Calculated properties

S (space group Pm-3m) (4.5 GPa) was studied in LAK (remark: doubtful: it includes the strain energy of another functional's geometry), where its enthalpy relative to the P3221 structure equals 640.8 meV/atom.